DFT results

crystal	case	method	remark	TS distance between the two Ga atoms that become bonded [Å]	d(Cl–Ga) at the TS (bond formed) [Å]	R(Ga-Cl) in the transition-state geometry, bond broken [Å]	lower limit of the transition-state imaginary frequency [cm-1]
clean GaN(0001)-2×2 with Ga adatoms	reaction GaCl3(g) → GaCl2* + Cl* (dissociative adsorption; GaCl2 goes to the Ga adatom and Cl to the Ga rest atom) at an adatom and the nearest rest atom (bare Ga and bare Ga), 1.05 nm² cell	r2SCAN+rVV10	the saddle may be that of another motion	2.83	2.21	3.48	31